Calculated properties

Q: What does AMSET (on r²SCAN's bands) give for WBa$_3$N$_4$ (Pbca, No. 61)?
A: The μ$_n$ in the cell is 8.6 cm²/(V s) and the hole mobility μ$_p$ in the solar cell is 0.4 cm²/(V s).

Task: estimate the r²SCAN+U result for VMg$_2$O$_3$ (Immm, No. 71).
Answer: bulk elastic modulus 173 GPa